Computed values

Calculations on the (112̄0) face of NiAgAl₂ (R3̄m) (film 5.6 angstroms in thickness) with DFT (PBE) (remark: doubtful: it includes the strain energy of another functional's geometry) yield a surface formation energy of 1.2 J/m2.
With DFT (PBEsol), we obtain for the (110) face of RuIr (P4/mmm) (film 11.4 angstroms in thickness) a surface formation energy of 3.5 J/m2.
Calculations on the (111) face of CaF2-type nickel disilicide (film 9.3 angstroms in thickness) with DFT (PBEsol) yield a surface formation energy of 1.2 J/m2.
Calculations on the (112̄0) face of InGaMgO₄ (R3m) (film 6.7 angstroms in thickness) with DFT (PBE) (remark: doubtful: it includes the strain energy of another functional's geometry) yield a surface formation energy of 1.1 J/m2.
Calculations on the (112̄0) face of WC-type niobium nitride (film 5.9 angstroms in thickness) with PET-OMat-S (machine-learned potential) yield a surface formation energy of 2.7 J/m2.
With PET-MAD-S 1.6 (machine-learned potential), we obtain for the (110) surface of ZnSnSb2 (I-42d) (6.7 Å film) a surface formation energy of 0.6 J/m2.
Calculations on the (110) surface of KF (Fm-3m) (16.9 Å film) with DFT (PBEsol) yield a surface formation energy of 0.4 J/m2.
With r2SCAN meta-GGA, we obtain for the (0001) surface of akimotoite (MgSiO3) (R-3) (9.1 Å film) a surface formation energy of 1.3 J/m2.